DFT results

| compound | case | theory | remark | result |
|---|---|---|---|---|
| the reaction SiHF2* → SiF2* + H* on Si-terminated MnP-type RhSi(011) (axes b < a < c) | - | rev-vdW-DF2 | this method missed its lab check | activation energy (Ea) relative to the adsorbed reactant state 0.26 eV |
| gas-phase reaction BH3 + H2O → BH2(OH) + H2 | - | ωB97M-V//PBE0-D3(BJ) | - | ΔH_rxn at 298 K -134.0 kJ/mol; ΔrG (298 K, 1 bar) -129 kJ/mol; ΔrG (500 K, 1 bar) -126 kJ/mol; ΔrG (700 K, 1 bar) -124 kJ/mol |
| aluminum cluster (n = 3) on a bare theta-phase TaN(0001) substrate with an tantalum-terminated surface | no chemical reaction with the support | RPBE | the same calculation in r2SCAN+rVV10 missed its lab check | energy of the heaped or upright form less the flat-lying form 2.12 eV |
| amorphous 1:3:2 indium-gallium-zinc oxide | In atom (neighbours O at 2.12, 2.19, 2.26 and 2.39 Å; H at 2.16 Å; nearest metal Ga at 2.95 Å; 2.16 Å from the defect) with the most spin in its sphere at an O vacancy holding one H (charge 0; as H on metal; the missing O was bonded to 1 In, 1 Ga and 1 Zn; nearest metals Zn at 1.9 Å, In at 2.2 Å, Ga at 2.9 Å, Zn at 3.3 Å and Zn at 3.7 Å) | r²SCAN | a learned potential made the glass; this form is never the stable one in HSE06 | s-channel spin population in the atom's projector augmented-wave sphere 0.088 electrons; p spin population ρp inside the atom's PAW sphere 0.066 electrons; d-projected spin population within the atomic PAW sphere 0.008 electrons |
| the gas-phase oxidative addition Ir(acac)(cod) + HCl → IrH(acac)(cod)Cl | acac: acetylacetonate, cod: 1,5-cyclooctadiene | ωB97X-D3(BJ) | - | interatomic distance of the former Cl–H bond in the product 2.67 angstrom; Mayer bond order (MBO) of the cleaved Cl–H bond in the product 0.00; Ir-Cl distance in the product (new bond) 2.35 angstrom; Mayer bond order of the new Ir-Cl bond in the product 0.82; Ir-H distance in the product (new bond) 1.56 angstrom; Mayer bond order of the new Ir-H bond in the product 0.85 |
| gas-phase reaction SiOF2⁻ → SiF2⁻ + O | - | ωB97M-V//ωB97X-D3(BJ) | not checked against measurements | 0 K dissociation energy 6.37 eV |
| otherwise bare Si(001)-2×1 surface with a full top layer of Ge atoms | reaction As (adatom) + Ge (top layer) → As (top layer) + Ge (adatom) (an adatom's exchange into the top layer), 2.36 nm² surface cell | transition-state theory on RPBE//r²SCAN+rVV10 | not checked against measurements | log10 of the rate constant in s⁻¹ at 400 °C 8.1; log10 of the rate constant in s⁻¹ at 600 °C 9.2; log10 of the rate constant in s⁻¹ at 800 °C 9.8; log10 of the rate constant in s⁻¹ at 1000 °C 10.3 |
| vacuum-separated ZrO2 (101) slab containing 5 cation planes and constructed from the tetragonal structure (space group P42/nmc) | indexing cell 3.6 Å × 3.6 Å × 5.2 Å, NH3 uptake of 3 per 45 Å² per side | PBEsol on r²SCAN+rVV10 geometries | not checked against measurements | ΔE_bulk of the parent phase relative to the m-phase (P21/c) 78.7 meV per cation |